DFT results

| Formula | Symmetry | System | expt. | Functional | Remark | Result |
|---|---|---|---|---|---|---|
| TiSnS4 | I-4 | - | - | PBEsol | doubtful | static dielectric constant κ 12.4 |
| Ga$_4$HgSb$_4$S | R3m | lattice parameters set to HgIn$_4$Sb$_4$S values | - | PBEsol | - | average nearest-neighbor distance ⟨d$_{NN}$⟩ 2.700 Å; mean distance between the gallium site and the 4 closest atoms 2.760 Å |
| Au$_3$Ti$_2$ | C2/m | - | - | HSE06 | - | N(E) within ~0.2 eV of E$_F$ 0.533 states/eV per atom; spin polarisation of the electronic states near the Fermi level 16.18 %; maximum atom-resolved spin moment 1.304 Bohr magnetons |
| PdTa | P4/nmm | under biaxial strain of -3% in the (001) plane | - | r2SCAN+rVV10 | doubtful | average Fermi velocity 4.868 10⁵ m/s |
| zirconium disulfide | P2$_1$/m | - | ZrS2 (P-3m1): thermal conductivity 2.22 W/(m K) | r²SCAN | - | wavenumber of the lowest-lying optical phonon at the Brillouin zone centre (negative if imaginary) 112.1 1/cm; directionally averaged lattice thermal conductivity κ$_L$ at 300 K 9.476 W m-1 K-1; mean phonon thermal conductivity κ$_{ph}$ at 300 K, excluding phonon-isotope scattering 9.702 W m-1 K-1 |
| cubic FeBaO$_3$ | - | ε$_{biax}$ = +2.4% in the (111) plane, all other strains zero | - | r2SCAN+SOC | - | N(E) within ~0.2 eV of E$_F$ 0.175 states/eV per atom; maximum atom-resolved spin moment 3.506 Bohr magnetons; maximum absolute local orbital moment 0.015 Bohr magnetons |
| Zn$_5$Ge | C2/m | - | - | PBEsol | - | average first-shell bond length around the Zn site 2.828 Å |
| TiSc$_4$N$_4$ | I4/m | - | - | r²SCAN | - | phonon-limited in-plane resistivity ρ$_{ab}$ at 300 K 26.57 μΩ cm; ρ$_c$ (phonon-limited, 300 K) 46.88 μΩ cm; electron-phonon coupling constant λ 0.267; electron mean free path λ (300 K) 7.689 nm |
| AuAgPd$_2$ | P2/m | - | - | HSE06 | - | theoretical bandgap 0.00 eV |
| PtWTa$_2$Se$_8$ | P3m1 | - | - | r2SCAN+rVV10 | - | N(E) within ~0.4 eV of E$_F$ 0.503 states/eV per atom |
| MoAlSi | P3212 | on the lattice of TaAlSi | - | HSE06 | - | theoretical bandgap 0.00 eV |
| Cd$_4$Mg$_2$SeTe$_5$ | P3m1 | - | - | PBEsol+SOC | - | theoretical bandgap 0.31 eV |
| BiGaCl$_6$ | P312 | - | - | r2SCAN+D3(BJ) | doubtful | average electron effective mass 0.96 m₀ |
| Sn$_2$NiAgPd | P3m1 | - | - | PBEsol | - | theoretical bandgap 0.00 eV |
| Ag$_2$ZnPt | P4mm | lattice parameters set to PtAuAg$_2$ values | - | MS0 | - | theoretical bandgap 0.00 eV |
| ZnNbI$_4$ | C2/m | lattice parameters set to NbCdI$_4$ values | - | r2SCAN+D3(BJ) | - | wavenumber of the lowest-lying optical phonon at the Brillouin zone centre (negative if imaginary) 51.11 1/cm |